DFT results

[HISS] CoH6KRb2 (1 1 0) (space group Fm-3m), 5.9 Å film: calculated E_g^dir = 3.659 eV